{"formula": "Ga2AlPSb2", "sg": "P1", "case": "As substituting for Sb (site 4 of 4), 1 in 12", "xc": "GGA-PBEsol", "theoretical HOMO-LUMO energy gap ΔEHL [eV]": 0.186}
{"formula": "AsS2Sb2", "sg": "C2/m", "case": "point defect C_As, substitution level 1/6", "xc": "rev-vdW-DF2", "theoretical HOMO-LUMO energy gap ΔEHL [eV]": 0.000}
{"formula": "Si4CGe3", "sg": "Pmm2", "xc": "r²SCAN", "theoretical HOMO-LUMO energy gap ΔEHL [eV]": 0.000}
{"formula": "LaSSbZn", "sg": "R-3m", "case": "point defect Sc_La, substitution level 1/8", "xc": "AM05", "theoretical HOMO-LUMO energy gap ΔEHL [eV]": 0.000}
{"formula": "In4NPAs2", "sg": "Pmm2", "xc": "GGA-PBEsol", "theoretical HOMO-LUMO energy gap ΔEHL [eV]": 0.000}
{"formula": "Ge2Si7Sn3", "sg": "P3m1", "case": "point defect C_Si (site 7 of 7), substitution level 1/21", "xc": "SG4", "theoretical HOMO-LUMO energy gap ΔEHL [eV]": 0.000}
{"formula": "Mn2O8Sn3", "sg": "C2/m", "case": "point defect N_O (next to 3 Sn), substitution level 1/16", "xc": "HISS", "theoretical HOMO-LUMO energy gap ΔEHL [eV]": 1.467, "total spin magnetic moment of the cell [μB]": 19, "maximum atom-resolved spin moment [μB]": 4.365}
{"formula": "IrMnO4", "sg": "I41md", "xc": "HSE06", "remark": "doubtful: the run may have ended in a false, metastable or unconverged electronic or spin state", "theoretical HOMO-LUMO energy gap ΔEHL [eV]": 0.113, "maximum atom-resolved spin moment [μB]": 2.969}
{"formula": "1T-PtS2", "sg": "P-3m1", "case": "point defect Zn_Pt, substitution level 1/9", "xc": "HSE06", "theoretical HOMO-LUMO energy gap ΔEHL [eV]": 0.000}
{"formula": "MnN3Sr3", "sg": "Cmcm", "case": "neutral point defect V_N (site 2 of 2), supercell of 28 atoms", "xc": "GGA-PBEsol", "theoretical HOMO-LUMO energy gap ΔEHL [eV]": 0.000}
{"formula": "GaAl3N2P2", "sg": "P3m1", "case": "In substituting for Ga, 1 in 4", "xc": "GGA-PBEsol", "theoretical HOMO-LUMO energy gap ΔEHL [eV]": 0.000}
{"formula": "wurtzite AlN", "case": "vanadium dopant on an aluminum site, substitution level 1/36", "xc": "DD-RSH-CAM", "theoretical HOMO-LUMO energy gap ΔEHL [eV]": 6.011, "total spin magnetic moment of the cell [μB]": 2, "maximum atom-resolved spin moment [μB]": 1.886}
{"formula": "GeSi2Sn", "sg": "P1", "case": "point defect Mg_Sn (next to 4 Si), substitution level 1/8", "xc": "HSEsol", "remark": "doubtful", "theoretical HOMO-LUMO energy gap ΔEHL [eV]": 0.455}
{"formula": "SnGe3Si6", "sg": "I-4m2", "case": "neutral H interstitial, 30-atom cell", "xc": "GGA-PBEsol", "theoretical HOMO-LUMO energy gap ΔEHL [eV]": 0.000}
{"formula": "AsGa4PSb2", "sg": "Amm2", "case": "neutral point defect V_Ga (next to 1 As, 1 P and 2 Sb), supercell of 32 atoms", "xc": "r2SCAN+D4", "theoretical HOMO-LUMO energy gap ΔEHL [eV]": 0.000}
{"formula": "Ge5Sn", "sg": "P6_3mc", "case": "point defect Al_Ge (site 3 of 5), substitution level 1/40", "xc": "rev-vdW-DF2", "theoretical HOMO-LUMO energy gap ΔEHL [eV]": 0.000}